Calculated properties

CaPdPb in Pnma, No. 62 by DFT (r2SCAN) => enthalpy of formation -0.70 eV per atom
Sr14Nb6O29 in P1 by DFT (r2SCAN) => enthalpy of formation -3.11 eV per atom
Na₃Ca₂PaO₆ in C2/m, No. 12 by DFT (r2SCAN) => enthalpy of formation -2.92 eV per atom
Sc3ZnIn2 in P4/mmm by DFT (r2SCAN) => enthalpy of formation -0.50 eV per atom
Y₄CoZn₃ in P4/mmm, No. 123 by DFT (r2SCAN) => enthalpy of formation -0.32 eV per atom
TiTaCrMn in F-43m, No. 216 by DFT (r2SCAN) => enthalpy of formation -0.01 eV per atom
Sr4InO5 in I4 by DFT (r2SCAN) => enthalpy of formation -2.58 eV per atom
ScHfIrAu in P4mm, No. 99 by DFT (r2SCAN) => enthalpy of formation -0.84 eV per atom
AgCoF₄ in P-1, No. 2 by r²SCAN+U => enthalpy of formation -1.80 eV per atom
Fr₂CmO₃ in Cmc2₁, No. 36 by DFT (r2SCAN) => enthalpy of formation -2.10 eV per atom
YbTl3 in Pm-3m by DFT (r2SCAN) => enthalpy of formation -0.29 eV per atom [experiment: formation enthalpy = -26.21 kcal/mol (AuCu3 type, 298 K, DTA)]
K6SbF12 in R-3 by DFT (r2SCAN) => enthalpy of formation -2.66 eV per atom
NiIr₂Zn₈ in Immm, No. 71 by DFT (r2SCAN) => enthalpy of formation -0.20 eV per atom
Ca3Pt4Al7 in C2/m by DFT (r2SCAN) => enthalpy of formation -0.93 eV per atom
RbCuFe(PO4)2 in P21/c by r²SCAN+U => enthalpy of formation -2.18 eV per atom
Ru₃Al₂Si₃ in P-1, No. 2 by DFT (r2SCAN) => enthalpy of formation -0.70 eV per atom
HfPd₂Zn in Pmmn, No. 59 by DFT (r2SCAN) => enthalpy of formation -0.70 eV per atom
Sc2IrAgC in P4/mmm by DFT (r2SCAN) => enthalpy of formation -0.60 eV per atom
PaNp₄S₁₀ in I4/m, No. 87 by DFT (r2SCAN) => enthalpy of formation -1.91 eV per atom
RbLiHgF₆ in P312, No. 149 by DFT (r2SCAN) => enthalpy of formation -1.97 eV per atom
SrCuAu2 in R-3m by DFT (r2SCAN) => enthalpy of formation -0.50 eV per atom
LiDyGe in P-62m by DFT (r2SCAN) => enthalpy of formation -0.82 eV per atom
BaPt₂Sb in R-3m, No. 166 by r²SCAN+rVV10 => enthalpy of formation -0.77 eV per atom
Ti₆Fe₅Zn in Immm, No. 71 by DFT (r2SCAN) => enthalpy of formation -0.20 eV per atom